Simulation summary

Q: What does LAK on r2SCAN geometries give for an In atom (bonded to 5 O; 3.77 Å from the defect) at interstitial H (charge -1; as H on metal; nearest metals In at 1.8 Å, In at 1.9 Å, Zn at 2.8 Å, Zn at 3.0 Å and Zn at 3.3 Å) in amorphous InGaZnO4 of low density (5.24 g/cm³) (remark: such values missed their lab check, which had only other elements; a learned potential made the glass; usually not the lowest form at this charge; includes a lasting rearrangement of the glass)?
A: The C_Q (e²qQ/h) of ¹¹⁵In is 257 MHz.